{"compound": "PbNiI4", "space_group": "C2/m", "method": "rev-vdW-DF2", "remark": "doubtful", "hole eff. mass (directional harmonic avg.) [m_e]": 0.746}
{"compound": "Ge2SbScSe5", "space_group": "P3m1", "method": "r2SCAN meta-GGA", "hole eff. mass (directional harmonic avg.) [m_e]": 0.491}
{"compound": "Na4SSe5", "space_group": "Cm", "method": "DFT (PBEsol)", "hole eff. mass (directional harmonic avg.) [m_e]": 0.406, "enthalpy of mixing ΔH_mix from the Cmc21 end members Na2S3 and Na2Se3 [meV/atom]": 18.22}
{"compound": "C2O6Ti", "space_group": "C222", "method": "LAK", "hole eff. mass (directional harmonic avg.) [m_e]": 2.117}
{"compound": "MgHfZrO5", "space_group": "Amm2", "method": "DFT (PBEsol)", "remark": "doubtful", "hole eff. mass (directional harmonic avg.) [m_e]": 1.066}
{"compound": "S5Se2TeZn8", "space_group": "Pm", "method": "DFT (PBE)", "hole eff. mass (directional harmonic avg.) [m_e]": 0.336, "enthalpy of mixing ΔH_mix from the R3m end members Zn4SeTe3 and Zn4SeS3 [meV/atom]": 21.66}
{"compound": "Si3GeAs4O2", "space_group": "P1", "method": "DFT (PBEsol)", "hole eff. mass (directional harmonic avg.) [m_e]": 0.537, "enthalpy of mixing ΔH_mix from the Cmc21 end members Si2As2O and Ge2As2O [meV/atom]": -2.231}
{"compound": "O8Si3Ti", "space_group": "Immm", "method": "r2SCAN meta-GGA", "hole eff. mass (directional harmonic avg.) [m_e]": 1.442, "enthalpy of mixing ΔH_mix from the P42/mnm end members TiO2 and SiO2 [meV/atom]": 76.09}
{"compound": "BiSb3Se2Te4", "system": "two-dimensional crystal", "method": "GLLB-SC", "remark": "doubtful", "hole eff. mass (directional harmonic avg.) [m_e]": 0.769}
{"compound": "ilmenite CdO3Sn", "space_group": "R-3", "method": "DFT-LDA", "remark": "doubtful", "hole eff. mass (directional harmonic avg.) [m_e]": 2.547}
{"compound": "HgMgS5Zn3", "space_group": "R3m", "method": "DFT (PBEsol)", "hole eff. mass (directional harmonic avg.) [m_e]": 0.452}
{"compound": "HfPt2S6", "space_group": "P-31m", "system": "sheet, 1 layer", "method": "r2SCAN+D3(BJ)", "hole eff. mass (directional harmonic avg.) [m_e]": 2.190}
{"compound": "β-TeO2", "space_group": "Pbca", "system": "sheet, 2 layers", "method": "r2SCAN meta-GGA", "hole eff. mass (directional harmonic avg.) [m_e]": 0.574}
{"compound": "Br9Cs3PbSn2", "space_group": "P-3m1", "method": "r2SCAN meta-GGA", "hole eff. mass (directional harmonic avg.) [m_e]": 0.098, "enthalpy of mixing ΔH_mix from the Pm-3m end members CsPbBr3 and CsSnBr3 [meV/atom]": 0.993}
{"compound": "pyrochlore O7Y2Zr2", "method": "r2SCAN meta-GGA", "remark": "doubtful", "hole eff. mass (directional harmonic avg.) [m_e]": 1.253}
{"compound": "beta-ClNZr", "system": "two-dimensional crystal, 2 monolayers", "method": "LDA (VWN)", "hole eff. mass (directional harmonic avg.) [m_e]": 1.617}
{"compound": "GeN8Si3Zr2", "space_group": "Pm", "method": "DFT (PBEsol)", "remark": "doubtful", "hole eff. mass (directional harmonic avg.) [m_e]": 1.480}
{"compound": "Ga2In2P3Sb", "space_group": "Fmm2", "method": "DFT (PBE)", "hole eff. mass (directional harmonic avg.) [m_e]": 0.107}
{"compound": "Al3As4In3P2", "space_group": "C222", "method": "r2SCAN meta-GGA", "hole eff. mass (directional harmonic avg.) [m_e]": 0.192}
{"compound": "Cd4SSe2Te", "space_group": "Pm", "method": "DFT-LDA", "remark": "doubtful", "hole eff. mass (directional harmonic avg.) [m_e]": 0.120}
{"compound": "HgInGaTe4", "space_group": "I-4", "method": "AM05", "hole eff. mass (directional harmonic avg.) [m_e]": 0.147}
{"compound": "YLu3O3S3", "space_group": "Pm", "method": "DFT (PBEsol)", "remark": "doubtful", "hole eff. mass (directional harmonic avg.) [m_e]": 0.907}
{"compound": "O7ScSi2Y", "space_group": "C2", "method": "WC", "remark": "doubtful", "hole eff. mass (directional harmonic avg.) [m_e]": 2.132}
{"compound": "MgSe2Zn", "space_group": "R3m", "method": "PBEsol+D3", "hole eff. mass (directional harmonic avg.) [m_e]": 0.328, "Voigt–Reuss–Hill shear modulus [GPa]": 17.95, "modulus of elasticity (Hill average) [GPa]": 48.87, "C11 [GPa]": 87.85, "C12 [GPa]": 45.39}